First-principles data

V3Pd2 (I4/mmm, No. 139) was studied in GGA-PBEsol, where its cell volume per atom equals 14 Å^3/atom.
K2CaI2Br2 (Cm, No. 8) was studied in SevenNet-l3i5+D3(BJ) (machine-learned potential), where its Hill shear modulus equals 7.70 GPa, its VRH-averaged elastic modulus E equals 19.82 GPa, its maximum phonon frequency at Γ (simulation cell) equals 188.8 cm-1, its energy relative to the composition-weighted average of K2CaBr4 and K2CaI4 in their C2/m forms equals 3.911 meV atom⁻¹, its Hill-averaged Poisson ratio equals 0.286 and its polycrystalline P-wave velocity equals 2.732 km/s.
FeTaF6 (Fm-3m, No. 225) was studied in r²SCAN, where its density of states within about 0.2 eV of the Fermi energy equals 0.616 states/eV per atom, its DOS spin polarization near EF equals -100 % and its largest local spin magnetic moment μ_spin equals 3.471 Bohr magnetons.
Within HSE06+D3, carbon dioxide (Pa-3, No. 205) (at 6 gigapascals) is found to have a calculated energy gap of 9.1 eV.
MgTiZn2 (Fm-3m) was studied in LDA, where its density of states within about 0.2 eV of the Fermi energy equals 0.496 states/eV per atom and its average electron speed at the Fermi level equals 3.535 10⁵ m/s.
Within PET-OMat-S (machine-learned potential), NaInGa2S4 (I4/m) (remark: doubtful: the cell and its end members may not have kept one structure) is found to have an energy relative to the composition-weighted average of InGaS2 and NaGaS2 in their I4/mcm forms of 59.02 meV atom⁻¹.
Within HSE12, calcium dihydride (Fm-3m, No. 225) (remark: doubtful: it includes the strain energy of another functional's geometry) is found to have a ΔE relative to Pnma of 20.05 meV atom⁻¹.
CsCaP (P4/nmm, No. 129) ((001) biaxial strain, ε = -0.5%) was studied in HSE06, where its calculated lowest direct bandgap equals 2.647 eV.
Within r²SCAN, BaMgAsBr (P4/nmm, No. 129) ((110) biaxial strain, ε = -2%) is found to have a strain perpendicular to the (110) plane of 1.109 %.
KSbSe2 (C2/c) was studied in BEEF-vdW, where its calculated lowest direct bandgap equals 1.520 eV.
Within GGA-PBEsol, BaNiSn3 (I4mm, No. 107) ((001) biaxial strain, ε = -2%) is found to have a density of states within about 0.2 eV of the Fermi energy of 0.335 states/eV per atom, an energy difference ΔE with respect to the unstrained lattice of 8.166 meV atom⁻¹ and an average in-plane stress (tensile positive) of -2.711 GPa.
Within LDA, Zn2GeSiP4 (I-4, No. 82) is found to have a cell volume per atom of 19 Å^3/atom.